Simulation summary

[HSE06 ΔSCF on r²SCAN+rVV10 geometries] amorphous InGaZnO4 with 6.9 OH groups/nm², In atom (in C10H14InO4; bonded to 4 O, and to 2 O of the surface) of the adsorbed product of the step O-H* + In(acac)3 → O-In(acac)2* + Hacac, adsorption density 0.86 nm⁻² (remark: its lab check passed, but had no case like this; one small patch, and a learned potential made the glass; the surface is metastable, as it has a lower form; the product may have lower forms): core-level In 3d5/2 binding-energy shift (relative to the substrate's own line) = 0.56 eV
[r²SCAN ΔSCF on r²SCAN+rVV10 geometries] fluorinated bixbyite In2O3(111) with a bridging fluorine density of 3.4 × 10¹⁴ cm⁻², surface In atom (bonded to 3 O and 3 F; 1.5 Å below the surface's top heavy atom) (remark: its lab check passed, but had no case like this): core-level In 3d5/2 binding-energy shift (relative to the substrate's own line) = 0.95 eV, initial-state part of the In 3d5/2 shift (relative to the substrate's own line) = 0.64 eV, final-state (screening) part of the In 3d5/2 shift (relative to the substrate's own line) = 0.31 eV